First-principles data

Pr2WN4 (space group Fddd, #70)
functional: r2SCAN
G: 41 GPa
Young's modulus of elasticity: 112 GPa

Ca4Ga3Ge (space group Pmm2, #25), (001) surface
functional: RPBE
DFT-RPBE adsorption energy E_ads of N: -0.38 eV

TlAlSiO4 (space group P21/c, #14)
functional: DD-RSH-CAM with spin-orbit coupling
computed electronic band gap: 6.03 eV

Sc2Pt3Si5 (space group Ibam), (101) surface
functional: r2SCAN
γ_surf: 1.13 J m-2

Ti6PtSb (space group Pm-3, #200), (210) surface
functional: r2SCAN
vacuum work function: 3.90 eV

Zr4SnS8 (space group R-3m)
functional: r2SCAN+rVV10
net magnetization: 0.00 μ_B/atom

ZrGeSb (space group P4/nmm, #129)
functional: r2SCAN
average volume per atom: 21.2 A^3/atom

La5Sn3C (space group P63/mcm), (11-22) surface
functional: r2SCAN
vacuum work function: 3.11 eV

TiCu3Al (space group Cmcm, #63)
functional: r2SCAN
average volume per atom: 13.0 A^3/atom

YTiNi (space group P4/nmm)
functional: r2SCAN, harmonic
lowest zone-centre optical mode frequency calculated with r2SCAN (negative if imaginary): 97 cm^-1
highest Γ-point phonon frequency without LO-TO splitting (r2SCAN): 275 cm^-1
r2SCAN frequency of the softest cell-doubling mode (imaginary shown as negative): 48 cm^-1
max. imag. phonon freq. (r2SCAN, listed as negative, 0 if none): 0 cm^-1
maximum phonon frequency (r2SCAN): 284 cm^-1
r2SCAN phonon frequency averaged over all modes: 165 cm^-1

Sc3PbC (space group Pm-3m, #221), (310) surface
functional: r2SCAN
vacuum work function: 3.10 eV

MgCo16Ge7O32 (space group Cm, #8)
functional: HSE06
remark: the magnetic order is undecided
maximum local moment m_max: 2.99 μB
μ0M: 1.01 T
magnetic energy difference ΔE = E_other − EFM (lowest-energy other order): 1 meV per magnetic atom